Simulation summary

DFT (PBE) gives Ni2Pt2GeSi3 in Pm (-2% isotropic strain within the (100) plane) an electronic density of states near the Fermi level (within about 0.2 eV) of 0.256 states/eV per atom, a strain energy of 8.966 meV atom⁻¹ and a direction-averaged in-plane stress σ_ip (positive for tension) of -4.770 GPa.
DFT (PBE) predicts that Al3Rh in Pm-3m has an electronic density of states near the Fermi level (within about 0.2 eV) of 0.326 states/eV per atom, a mean magnitude of the group velocity on the Fermi surface of 5.993 10⁵ m/s, a Voigt–Reuss–Hill shear modulus of 45.33 GPa, a Young's modulus (Voigt–Reuss–Hill average) of 122.6 GPa, a second-order elastic constant C11 of 203.8 GPa and a second-order elastic constant C12 of 104.9 GPa.
DFT (PBE) gives an ultrathin sheet of SnZrSe2Te2 an electronic density of states near the Fermi level (within about 0.2 eV) of 0.263 states/eV per atom.
DFT (LDA) predicts that Pt3S4Se2 in P-3m1 (remark: doubtful) has an electronic density of states near the Fermi level (within about 0.2 eV) of 0.175 states/eV per atom.
WC gives SnAuZnLi in F-43m (P = 6 GPa) an electronic density of states near the Fermi level (within about 0.2 eV) of 0.221 states/eV per atom and a mean magnitude of the group velocity on the Fermi surface of 10.77 10⁵ m/s.
optB86b-vdW predicts that Ni4ZrSrP4 in C2/m (-0.5% isotropic strain within the (100) plane) has an electronic density of states near the Fermi level (within about 0.2 eV) of 0.322 states/eV per atom.
revTPSS gives NbSrKPO6 in F-43m an electronic density of states near the Fermi level (within about 0.2 eV) of 0.390 states/eV per atom.
DFT (PBE) predicts that Cu6AgCo in P4/mmm (remark: doubtful) has an electronic density of states near the Fermi level (within about 0.2 eV) of 0.587 states/eV per atom and a near-E_F spin polarization of -55.89 %.